First-principles data

r2SCAN+rVV10 run on m-ZrO2 (010) slab in vacuum (P21/c, 6 cation layers), biaxial strain ε = -3%, bare surfaces (remark: not checked against measurements) finished: in-plane stress along the 4.98 Å cell edge in the bulk crystal at the same strain (tensile positive) = -8.19 GPa, normal stress in the film plane at 90° to the 4.98 Å cell edge for bulk material under identical strain (compression negative) = -7.41 GPa, in-plane shear stress along the 4.98 Å cell axis (absolute value, bulk reference at the same strain) = 2.89 GPa, surface stress along the 4.98 Å cell edge (tensile positive) = -1.58 N/m, surface stress τ transverse to the 4.98 Å unit-cell edge (τ > 0 tensile) = 0.24 N/m, absolute off-diagonal component of the surface stress tensor, with one axis along the 4.98 Å cell edge = 0.58 N/m